Simulation summary

crystal & theory & remark & result \\
\hline
low-density a-InGaZnO4 (5.53 g/cm³) with interstitial F & r2SCAN & a learned potential made the glass; not checked against measurements; a lower hop is often missed; one hop doesn't show how mobile it is & spread (standard deviation) across sites of the lowest one-hop diffusion barrier of F, charge -1 0.43 eV \\
H interstitial in amorphous SnO2 & HISS & a learned potential made the glass; not checked against measurements; only 4 of 18 sites gave a value; in r2SCAN it would probably ionise first at some sites; a larger cell would probably lower r2SCAN's barrier at some sites & σ of the lowest single-hop energy barrier over sites, metal-bound H → hydroxyl, charge -1 0.43 eV \\
Cl interstitial in amorphous In-Ga-Zn-O (In:Ga:Zn = 5:1:3) & HSE06 & a learned potential made the glass; not checked against measurements; a lower hop is often missed; one hop doesn't show how mobile it is & spread (standard deviation) across sites of the lowest one-hop diffusion barrier of Cl, charge -1 0.82 eV \\
interstitial O in non-crystalline In-Ga oxide of metal ratio In:Ga = 2:1 & HSE06 & a learned potential made the glass; not checked against measurements; it may sooner change its charge at some sites; a lower hop is often missed & standard deviation over sites of the lowest single-hop barrier (charge -2, the spare oxide ion moves on) 0.30 eV \\
oxygen vacancy in amorphous In–Si–O (In:Si = 14:1) & HSE06 & a learned potential made the glass; not checked against measurements & SD over sites of the lowest one-hop vacancy diffusion barrier, charge state +2 0.43 eV \\
an O vacancy in amorphous In-Hf-Zn oxide (In:Hf:Zn = 3:1:2) & HSE06 (relaxed in HSE06) & a learned potential made the glass; not checked against measurements & SD over sites of the lowest one-hop vacancy diffusion barrier, charge state +2 0.29 eV \\